*AlH3F + *RuF4 → *RuHF4 + *AlH2F on the mixed Al/Ru-terminated RuAl(110) surface was studied in r2SCAN+rVV10//rev-vdW-DF2 (remark: this method puts whole depositions too far uphill; the energy of spin polarization is rev-vdW-DF2's; the slab's lower magnetic state isn't used), where its energy of reaction with all species adsorbed separately equals -0.39 eV.
Within r2SCAN meta-GGA, an In atom (neighbours O at 2.09, 2.14, 2.14, 2.17 and 2.26 Å; nearest metal Ga at 3.07 Å; 6.3 Å from the defect) at an O vacancy holding one H (charge 0; as H on metal; the missing O was bonded to 2 In and 2 Ga; nearest metals Ga at 1.8 Å, In at 2.0 Å, In at 2.3 Å, Ga at 2.5 Å and Ga at 3.7 Å) in amorphous InGaO_x (In/Ga = 1/2) (remark: not checked against measurements; a learned potential made the glass; it may ionize in a larger cell; this method's Ga and In couplings were 30 to 70% too small in two measured radicals; the isotropic part lacks core polarization; this form is never the stable one in HSE06) is found to have an a_iso(¹¹⁵In) of 70.1 MHz, a weakest principal hyperfine coupling to the indium-115 nucleus of 69.2 MHz, a principal value of A(¹¹⁵In) with the second-largest magnitude of 69.7 MHz and a strongest principal hyperfine coupling to the indium-115 nucleus of 71.4 MHz.